Computed values

* BaSr2I6 in C2/c: r²SCAN+rVV10 ΔHf -1.97 eV atom⁻¹
* S4Se4V5 in No. 12: r²SCAN+rVV10 ΔHf -1.10 eV atom⁻¹
* FeGa2S4 (iron thiogallate) in No. 164: r²SCAN+rVV10 ΔHf -0.72 eV atom⁻¹
* B4C in Cm: r2SCAN ΔHf -0.13 eV atom⁻¹ [lab value: B4C (R-3m): formation enthalpy = -0.148 eV/atom (298 K)]